Calculated properties

r2SCAN meta-GGA run on S at the Σ27 (115) symmetric tilt grain boundary (tilt axis [11̄0]) in fcc Cu, one segregated atom for every 1.00 nm² of boundary (remark: only its sign was checked against measurements; the fracture surfaces are metastable) finished: Rice-Wang change in the work of separation per solute atom (negative if embrittling) (solute left where the cleavage finds it) = -1.62 eV, change in the work of separation per area (solute left where the cleavage finds it) = -0.26 J/m²
RPBE run on Ru at the Σ11 (332)[1-10] symmetric tilt grain boundary in bcc Mo, one solute atom per 0.93 nm² (remark: only its sign in r2SCAN was checked against measurements) finished: Rice-Wang change in the work of separation per solute atom (negative if embrittling) (solute at its most stable site on either fracture surface) = 0.42 eV